DFT results

At the N12 level, K4CuP2 (space group #166) shows a net magnetic moment of 0.1 μB per atom.
According to MACE-MPA-0 (machine-learned potential), NbFe4B2 (space group #65) (remark: doubtful: it relaxed to a cell whose proportions differ from the given one's by over 8%) has a shear modulus (Hill average) of 114.6 GPa, a Young's modulus (Hill average) of 280.5 GPa, a Poisson's ratio (Hill average) of 0.224, a longitudinal speed of sound in a polycrystal of 6.416 km/s, a transverse speed of sound in a polycrystal of 3.825 km/s and an elastic Debye temperature of 580.5 K.
At the EV93 level, Pb on the In site (PbIn) (next to 4 P) in ordered In0.5Ga0.5P0.75As0.25 (space group #8) (sublattice concentration 1/8) (remark: doubtful: the moment doesn't fit the electron count, so bands are partly filled on this k-mesh) shows a net spin moment of the cell of 0.650 μB and a largest spin moment on one atom of 0.085 μB.
At the HSEsol level, Ge on the Al site (GeAl) (4-fold site) in La2Ag4ZnAl3 (space group #21) (sublattice concentration 1/9) shows a density of states within about 0.4 eV of the Fermi level of 0.504 states/eV per atom.
At the BEEF-vdW level, the (001) surface of Ir2In5 (space group #15) (3.8 Å thin film) shows a work function of 4.2 eV.
According to r2SCAN+rVV10, Ru on the Zr site (RuZr) in scheelite-type ZrSiO4 (sublattice concentration 1/4) has a substitution energy of 10.6 eV.
At the SevenNet-0 (machine-learned potential) level, Ta (space group Im-3m) shows a shear modulus (Hill average) of 10.81 GPa, a Young's modulus (Hill average) of 31.84 GPa, an elastic constant C11 of 227.3 GPa, an elastic constant C12 of 183.4 GPa, an elastic constant C44 of 6.44 GPa and a Poisson's ratio (Hill average) of 0.473. In the lab, it shows a shear modulus of 69.2 GPa (bcc, polycrystal, 298 K), a Young's modulus of 186 GPa (wire), a C11 of 267 GPa (single crystal, 300 K), a C12 of 161 GPa (bcc, single crystal, 298 K), a C44 of 82 GPa (bcc, 300 K, adiabatic) and a Poisson's ratio of 0.35 (body-centered cubic).
According to MACE-MPA-0 (machine-learned potential), Nb2Mo (space group #139) has a shear modulus (Hill average) of 39.08 GPa, a Young's modulus (Hill average) of 110.3 GPa, an elastic constant C11 of 368.6 GPa, an elastic constant C12 of 125.2 GPa, an elastic constant C13 of 132.7 GPa and an elastic constant C33 of 358.6 GPa.
At the optPBE-vdW level, MgTbNi (space group #63) shows a net magnetic moment of 2.0 μB per atom.
At the optPBE-vdW level, the (100) surface of Y2Cr2CSi2 (space group #12) (4.3 Å thin film) shows a density of states within about 0.2 eV of the Fermi level of 0.908 states/eV per atom, a spin polarisation near the Fermi level of 13.44 % and a largest spin moment on one atom of 2.988 μB.
According to PBEsol+DMFT, a neutral Gd monovacancy (VGd) in GdFe2 (space group #227) (24 atoms per supercell) has a largest lasting moment of a d shell in the paramagnet of 1.462 μB and a largest instantaneous moment of a d shell of 2.221 μB.
At the r2SCAN+SOC level, Ta3Mo3C4N2 (space group P2) shows a formation energy of -0.6 eV per atom.
At the MVS level, Nb substituting for Ta in Ba3MgTa2O9 (space group P-3m1) (1 in 6) shows a calculated widest gap near the Fermi level of 3.880 eV and a calculated gap between filled and empty levels of 3.880 eV.
At the HSE06+D3 level, a sheet of ZrSe2Cl2 (space group C2/m) (2 layers) shows a calculated band gap of 2.2 eV.
At the r2SCAN-L level, Bi on the Co site (BiCo) in C15 NbCo2 (space group #227) (sublattice concentration 1/16) shows a density of states within about 0.4 eV of the Fermi level of 1.454 states/eV per atom.
According to DFT (LDA), O on the N site (ON) in CaNiCN (space group #129) (sublattice concentration 1/8) has a density of states within about 0.4 eV of the Fermi level of 0.316 states/eV per atom.
According to r2SCAN+SOC, a neutral Pd-on-Hf antisite (next to 6 Hf, 4 Pd and 5 Si) in Hf3PdNiSi3 (space group Amm2) (48-atom cell, from the pure elements) (remark: doubtful: it includes the strain energy of another functional's geometry) has a formation energy of 1.5 eV.
According to DFT-r2SCAN, Ti substituting for V in rutile VO2 (space group P42/mnm) (1 in 8) has a density of states within about 0.4 eV of the Fermi level of 0.393 states/eV per atom, a spin polarisation near the Fermi level of 99.55 %, a net spin moment of the cell of 7 μB and a largest spin moment on one atom of 1.149 μB.
At the HSE12 level, the (010) surface of Ga2AlAsSe3 (space group #8) (3.9 Å thin film) shows a calculated smallest direct gap of 3.783 eV.
According to DFT-HSE06, CaYRh4Sn2 (space group P-6m2) has a calculated band gap of 0.0 eV.
According to DFT-HSE06, the (110) surface of VPd2Au2 (space group #139) (3.9 Å thin film) has a calculated band gap of 0.0 eV.
At the DFT-r2SCAN level, the (10-10) surface of La4AsTe3 (space group #166) (6.4 Å thin film) shows a work function of 3.0 eV.
According to DFT-r2SCAN, vanadium on the Ti site in Ag3TiF7 (space group #160) (sublattice concentration 1/4) has a lattice constant a of 7.190 Å, a lattice constant c of 9.713 Å, a mean distance from the doped site to its 7 nearest neighbours of 1.927 Å and a change in volume per atom of -0.296 %.
According to DFT-PBEsol, Ru on the W site (RuW) in tetragonal BaWO4 (with 25% ruthenium) has a net spin moment of the cell of 2 μB and a largest spin moment on one atom of 0.863 μB.
According to DFT-HSE06, a (10-11)-oriented film of FeSn (thickness ~8 Å, In replacing the outermost Sn atoms) has a calculated band gap of 0.0 eV.
According to OFR2, Cu6Zn5Ge (space group #10) has a density of states within about 0.4 eV of the Fermi level of 0.252 states/eV per atom.
At the DFT-PBEsol level, Mo3As (space group #223) shows a bulk modulus of 253 GPa.
At the r2SCAN+rVV10 level, a neutral Se monovacancy (VSe) (next to 1 Hf and 2 Sn) in HfSnPtSe6 (space group #8) (27-atom supercell, referenced to the pure elements) shows a formation energy of 2.0 eV.
According to DFT-r2SCAN, Ti3Ta2NbGeSi2 (space group Amm2) has a bulk modulus of 182 GPa.
At the HISS level, the (10-11) surface of ordered Ga0.4Al0.6 (space group #166) (10.0 Å thin film) (remark: doubtful: it includes the strain energy of another functional's geometry) shows a surface energy of 0.8 J/m².
At the DFT-HSE06 level, ordered Hf0.2Zr0.7Ti0.1Zn (space group #107) (remark: doubtful: it includes the strain energy of another functional's geometry) shows a formation energy of -0.3 eV per atom.
According to optB88-vdW, the (010) surface of SrScCuTe3 (space group #11) (8.4 Å thin film) has an electron affinity of 3.5 eV.